Calculated properties

1. the gas-phase silylation MoHCp(CO)3 + SiH4 → MoH(SiH3)(CO)3 + CpH: ωB97X-D3(BJ) activation entropy at 298 K and 1 bar (from separated reactants, singlet path) -141.0 J/(mol K), zero-point contribution to the activation enthalpy (from separated reactants, singlet path) -0.1 kJ/mol
2. amorphous InGaZnO_x (In/Ga/Zn molar ratio 5/1/6), In atom (bonded to 6 O; 2.54 Å from the defect) at interstitial H (charge -1; as a hydroxyl; nearest metals Zn at 2.4 Å, In at 2.4 Å, Zn at 2.4 Å, In at 2.5 Å and Zn at 2.9 Å): r²SCAN (remark: such values missed their lab check, which had only other elements; a learned potential made the glass; the structure isn't a minimum in HSE06; it may ionize in a larger cell; metals trap two of the electrons, and in HSE06 such forms are almost never as stable as charge +1) quadrupole coupling C_Q of ¹¹⁵In 192 MHz, field-gradient asymmetry η 0.60
3. alpha-Al2O3 [R-3c], C on Al's site next to Ca on Al's site, charge -1, spin 1/2, about C1 symmetry, nucleus: O with 1 C at 1.34 Å, 2 Al at 1.89 to 2.10 Å and 1 Ca at 2.11 Å, 1.34 Å from the atom with the most spin: DD-PBE0 on HSE06 geometries isotropic ¹⁷O hyperfine coupling a -41.4 MHz, axial ¹⁷O hyperfine coupling b (A∥ = a + 2b) -13.7 MHz, quadrupole coupling eQVzz/h of ¹⁷O -8.91 MHz, net spin on the atom (in its Voronoi cell) 0.069 electrons
4. bare m-HfO2(001) surface, F atom (bonded to C, and to Hf of the surface; F-C 1.48 Å, F-surface Hf 2.35 Å) of intact adsorbed hexafluorobutadiene, 0.95 nm⁻² coverage: PBEsol ΔSCF on r²SCAN+rVV10 geometries (remark: its lab check passed, but had no case like this; the surface is metastable, as it has a lower form; at best metastable, as a reacted form is lower; a bond of the surface opens) core-level F 1s binding energy (from the vacuum level of the adsorbate-free surface, calibrated to one measured line) 692.39 eV
5. ZB InP, defect pair of P on the In site and H in an interstitial position, charge +1, atom: In with 4 P at 2.54 to 2.65 Å, 4.1 Å from the defect: PBEsol ΔSCF on r²SCAN geometries (remark: such values missed their lab check, which had only other elements; one k-point can split like atoms by about 0.3 eV) core-level In 3d binding-energy shift (relative to the perfect crystal) 0.33 eV
6. 4H-SiC, defect pair of N substituting for C and P substituting for C, global-minimum configuration found for each charge state: r²SCAN (remark: not checked against measurements) lowest principal value of the elastic dipole (positive if it expands the crystal) (charge +1, Fermi level at the valence band top) 11.3 eV, middle principal value of the elastic dipole (positive if it expands the crystal) (charge +1, Fermi level at the valence band top) 13.5 eV, highest principal value of the elastic dipole (positive if it expands the crystal) (charge +1, Fermi level at the valence band top) 16.8 eV
7. α-cristobalite SiO2(101) with 4.9 single silanols per nm², band of the C-C stretch of CH3 bonded to C (mixed with the rock of CH3 bonded to C; antisymmetric N-C stretch of CH2 bonded to C and N; the 3rd highest in wavenumber of 3 such; one mode per cell) at the reacting site after the step O-H* + SiMe3(NEt2) → O-SiMe2(NEt2)* + CH4, 1.6 nm² cell: r²SCAN+rVV10 (remark: not checked against measurements; the product may have lower forms) infrared intensity (per cell, field normal to the surface) 12 km/mol
8. In-Zn-O in the amorphous phase (In:Zn at. ratio 1:1), O atom (bonded to 2 In and 2 Zn; 3.18 Å from the defect) at an O vacancy holding one H (charge -1; as H on metal; the missing O was bonded to 1 In and 2 Zn; nearest metals Zn at 1.7 Å, In at 1.9 Å, Zn at 2.0 Å, Zn at 3.1 Å and Zn at 3.4 Å): r²SCAN (remark: such values missed their lab check; a learned potential made the glass; it may ionize in a larger cell; metals trap two of the electrons, and in HSE06 such forms are almost never as stable as charge +1) quadrupole coupling C_Q of ¹⁷O 2.62 MHz, field-gradient asymmetry η 0.75
9. ZrO2:Ga (Pca2₁, 6.25% cation-site substitution, 1.56% of O sites vacant for charge balance), (001) film, +1% biaxial strain, Zr30Ga2O63 SQS cell, homogeneous polarization switching with polar and spacer layers interchanged: r²SCAN+rVV10 mean travel of the anions relative to the cations 0.430 Å, effective charge of an anion over its travel -1.93 e
10. Ir_i in amorphous Ta3N5, averaged over the lowest-energy site in each cell: r²SCAN+rVV10 on r²SCAN geometries (remark: not checked against measurements; a learned potential made the glass) transition level above valence band (+3/+1) 0.98 eV
11. an extra Hf atom in amorphous W39Si23N38, relaxed from the largest voids, mean over sites: PBEsol on r²SCAN geometries (remark: not checked against measurements; a learned potential made the glass; the glass settled further at some sites; an estimate, as the glass settled further at some sites) solution energy (against bulk Hf) -2.22 eV
12. perfect crystal of hcp Ru, smallest cell, too small to slip, elongated along the normal to (10-13) at 0 K without lateral cell relaxation or shear, tensile stress counted positive: PBEsol normal stress (at 0% strain) -0.4 GPa, normal stress (at 3% strain) 17.3 GPa, normal stress (at 6% strain) 30.4 GPa, normal stress (at 9% strain) 39.4 GPa, normal stress (at 12% strain) 42.8 GPa, normal stress (at 12.75% strain) 42.4 GPa
13. OH-terminated amorphous InGaZnO4 (6.9 OH nm⁻²), reaction O-H* + SnCl4 → O-SnCl3* + HCl (first ligand exchange), slab area 1.16 nm² per cell: r²SCAN+rVV10 (remark: one patch of a glass that a learned potential made) highest occupied level of the slab (before the step, relative to vacuum) -5.86 eV, lowest unoccupied level of the slab (before the step, relative to vacuum) -3.99 eV
14. wurtzite AlN [P63mc], Hf on Al's site next to Sc on Al's site, charge -1, spin 1, about Cs symmetry: HSE06 net spin on all the Al atoms 0.33 electrons, net spin on all the Hf atoms 0.66 electrons, net spin on all the N atoms 0.45 electrons, net spin on all the Sc atoms 0.55 electrons
15. ZrO2:Mg (Pca2₁, 6.25% cation-site substitution, 3.12% of O sites vacant for charge balance), polar-phase (001) in-plane lattice, ε∥ = -2%, this phase in its lowest-energy epitaxial orientation, single quasirandom Zr30Mg2O62 supercell: r²SCAN (remark: not checked against measurements) shortest edge of the pseudocubic cell 4.976 Å, middle edge of the pseudocubic cell 5.152 Å, longest edge of the pseudocubic cell 5.290 Å
16. [Mo(OH)4(H2O)2](aq) + C2H5NO2 ⇌ [Mo(C2H4NO2)(OH)3(H2O)](aq) + 2 H2O, ligand, in any protonation state: glycinate: PBE0-D3(BJ)/SMD//B3LYP-D4 with no outer waters (remark: not checked against measurements, and ωB97M-V/SMD's mean absolute error on binding constants is 9.3 log units) log10 of the equilibrium constant at 25 °C 9.5
17. zincite (ZnO), Fe substituting for Zn, total spin moment of 5 μB in the +1 charge state and 4 μB in the 0 charge state: HISS (remark: such values missed their lab check) emission width at 0 K (hole capture at charge 0) 0.59 eV
18. single W adatom on one layer of pseudomorphic Ru on Pt(111): transition-state theory on r²SCAN+rVV10 (remark: not checked against measurements; the adatom is metastable, as it's lower once it enters or rearranges the surface; the program warned about an electronic state; the slab's magnetism may be an artefact; the added element's arrangement is assumed; the prefactor is assumed, and may be tenfold off) rate per path of hopping in the easiest direction (25 °C) 190000 s⁻¹, rate per path of hopping in the easiest direction (100 °C) 7.6e+06 s⁻¹, rate per path of hopping in the easiest direction (250 °C) 5.6e+08 s⁻¹, rate per path of hopping in the easiest direction (400 °C) 6.5e+09 s⁻¹
19. O-site F dopant in amorphous InGaZnO (In/Ga/Zn = 4/1/1), site-averaged value: HSE06 (relaxed in HSE06) (remark: a learned potential made the glass; not checked against measurements; a lower hop is often missed; one hop doesn't show how mobile it is) lowest single-hop barrier (charge +1, F moves to another place) 1.62 eV
20. β-ZrF4(100) slab, reaction Zr* + 4 F* + en(g) → Zr vacancy + ZrF4(en)(g) (en = ethylenediamine) at a top Zr atom (originally bonded to 6 F), 1.54 nm^2 surface supercell: RPBE//r²SCAN+rVV10 (remark: not checked against measurements) overall reaction energy per atom removed -0.44 eV
21. transition state of the gas-phase ligand metathesis of ZrCl4 with SiF4 yielding ZrCl3F and SiClF3, singlet PES: ωB97X-D3(BJ) Si-Cl distance (forming bond) 2.31 Å, Si-Cl Mayer bond order (forming bond) 0.66
22. hydroxylated monoclinic ZrO2(001), with 7.5 bridging OH per nm², surface O atom (bonded to 2 Zr, and to Hf of the adsorbate; 0.7 Å below the adsorbate-free surface's top heavy atom; one of 2 alike) beside the adsorbed product of the step O-Hf(NMe2)3* + H2O → O-Hf(NMe2)2(OH)* + HNMe2 (earlier: Hf(NMe2)4 binds at O-H and loses NMe2 as HNMe2), coverage 0.93 per nm²: HSE06 ΔSCF on r²SCAN+rVV10 geometries (remark: its lab check passed, but had no case like this; the product may have lower forms) core-level O 1s binding energy (from the vacuum level of the adsorbate-free surface, calibrated to one measured line) 534.67 eV, core-level O 1s binding-energy shift (relative to the substrate's own line) -0.38 eV
23. Au at the coincidence-site interface formed by Ru(0001) and low (α) quartz SiO2(0001) with O termination, solute at the most open of the Ru sites, 0.82 nm² of interface per solute, matching 13:4 surface unit cells, rotated 13.9°, SiO2 at -0.9% and -0.9% strain: r²SCAN (remark: not checked against measurements; an idealized interface, with no sites tried inside the SiO2) segregation energy from a substitutional site in bulk Ru (negative if bound) -1.11 eV
24. dimerized Si0.5Ge0.5(100) (2×1) with one Cl adsorbed on every dimer atom, one impact of a neutral 35 eV Ar atom, θ = 0°, impact point 0.1 Å from the uppermost Si atom, impact parameter 0.64 Å to an Cl at +1.9 Å and 0.10 Å to an Si at 0 Å relative to the top, Ts = 0 K, depth positive below the highest host atom, negative above: r²SCAN molecular dynamics (remark: one trajectory, not a mean) kinetic energy of the slab (at 35 fs) 24.42 eV, kinetic energy of the slab (at 45.8 fs) 23.72 eV, kinetic energy of the slab (at 113.7 fs) 14.94 eV, kinetic energy of the slab (at 233.3 fs) 11.23 eV, kinetic energy of the slab (at 329.3 fs) 9.11 eV, kinetic energy of the slab (at 395.3 fs) 8.37 eV
25. HfZrO4 [Pc, monoclinic], defect pair of F substituting for O and Sc substituting for Hf, polar orthorhombic phase, Hf and Zr in alternate (001) planes, charge +1, spin 1/2, on the O site with 2 Hf and 1 Zr at a mean 2.11 Å, about C1 symmetry, nucleus: O with 2 Zr at 2.06 to 2.15 Å and 1 Hf at 2.13 Å, 2.68 Å from the atom with the most spin: r²SCAN on HSE06 geometries (remark: a lower, rearranged state exists; in a test radical the isotropic part was over 25% off the all-electron value) isotropic ¹⁷O hyperfine coupling a -8.20 MHz, axial ¹⁷O hyperfine coupling b (A∥ = a + 2b) -9.22 MHz
26. amorphous In-Ga-Zn oxide (In:Ga:Zn = 2:3:1), O atom (bonded to 2 Ga and 1 Zn; 2.97 Å from the defect) at an O vacancy (charge +2; the missing O was bonded to 2 In, 1 Ga and 1 Zn; nearest metals In at 2.3 Å, In at 2.6 Å, Zn at 2.7 Å, Ga at 2.7 Å and In at 3.4 Å): r²SCAN (remark: not checked against measurements; a learned potential made the glass; without the cell's charged background, about 0.2 eV higher per unit of positive charge; with the core hole its sign may differ) initial-state O 1s binding-energy shift (relative to its element's mean in the defect-free film) 0.17 eV, initial-state O 1s binding-energy shift (relative to the same atom without the defect) 0.15 eV
27. tetragonal Nb4N3 [I4/mmm, tetragonal], Zr substituting for Nb, most favorable crystallographically distinct site, rich conditions limited only by the pure elements or spontaneous vacancies, no other intermetallics or compounds included: r²SCAN (remark: not checked against measurements) solution energy (Nb-rich, Zr from bulk Zr) -1.24 eV, solution energy (N-rich, Zr from bulk Zr) -2.87 eV
28. the gas-phase dissociative electron attachment e⁻ + LaH(iPr)2 → La(iPr)2 + H⁻: B2GP-PLYP-D3(BJ)//ωB97X-D3(BJ) (remark: not checked against measurements) thermochemical threshold energy at 0 K 2.37 eV
29. amorphous InGaZnO_x (In/Ga/Zn molar ratio 1/4/1), Ga atom (bonded to 5 O; 3.86 Å from the defect) at an O vacancy holding one H (charge +1; as H on metal; the missing O was bonded to 3 Ga and 1 Zn; nearest metals Ga at 1.8 Å, Ga at 2.0 Å, Ga at 2.4 Å, Zn at 2.6 Å and Ga at 3.6 Å): r²SCAN (remark: such values missed their lab check; a learned potential made the glass; the sign means little, as η is near 1) quadrupole coupling C_Q of ⁷¹Ga 12.0 MHz, field-gradient asymmetry η 0.94
30. Zn-doped Si (Fd-3m, 3.12 at.% substitutional Zn, 1.5×10²¹ cm⁻³), periodic dopants in the neutral charge state, lattice vectors of the r2SCAN-relaxed undoped host, spin-orbit effects omitted: HSE06 on r²SCAN geometries (remark: this method missed its lab check) theoretical change in the band gap (undoped host with as many holes in jellium) 0.006 eV, optical effective mass (undoped host with as many holes in jellium) 0.429 m_e, unscreened plasma energy (undoped host with as many holes in jellium) 3.16 eV
31. cyclo[CH(O)CHCHCHCH]* → C5H5* + O* on the Ir(100) surface: harmonic transition-state theory on RPBE//rev-vdW-DF2 log10 of the forward rate constant in s⁻¹ (200 °C) 7.0, log10 of the forward rate constant in s⁻¹ (300 °C) 8.1, log10 of the forward rate constant in s⁻¹ (400 °C) 8.9, log10 of the backward rate constant in s⁻¹ (300 °C, per site at unit coverages) -0.4
32. In_i in amorphous La2O3, averaged over the lowest-energy site in each cell: HSE06 on r²SCAN geometries (remark: not checked against measurements; a learned potential made the glass; this method may prefer other sites) transition level above valence band (+3/+1) 2.30 eV